{"formula": "Cu4ZnCdAl2Te8", "sg": "Amm2, orthorhombic", "case": "under biaxial strain of -1% in the (001) plane", "xc": "r2SCAN", "volume [Å³ per atom]": 27.6}
{"formula": "Sr3Cu2Zn2As4", "sg": "P-3m1, trigonal", "xc": "HSE06", "computed band gap [eV]": 0.56}
{"formula": "Fe2Si", "sg": "P-62m, hexagonal", "xc": "PBEsol+DMFT", "largest lasting moment of a d shell in the paramagnet [μB]": 1.451, "largest instantaneous moment of a d shell [μB]": 2.119, "mass enhancement of the quasiparticles": 2.899}
{"formula": "YS2", "sg": "C2/m, monoclinic", "xc": "HSE06", "computed band gap [eV]": 2.87}
{"formula": "Zr2Ta5", "sg": "I4/mmm, tetragonal", "xc": "MACE-MPA-0 (machine-learned potential)", "elastic constant C44 [GPa]": 42.77, "Poisson's ratio (Hill average)": 0.392, "longitudinal speed of sound in a polycrystal [km/s]": 3.684, "transverse speed of sound in a polycrystal [km/s]": 1.552, "elastic Debye temperature [K]": 193.9}
{"formula": "Sn3Si2GeN8", "sg": "Cm, monoclinic", "case": "P = 5 GPa", "xc": "HSE06", "electron effective mass [electron masses]": 0.29}
{"formula": "InGaAl6P8", "sg": "Cm", "xc": "HSE06", "computed smallest direct gap [eV]": 2.395}
{"formula": "ZnSiN2", "sg": "P-6m2, hexagonal", "xc": "rev-vdW-DF2", "volume [Å³ per atom]": 11.7}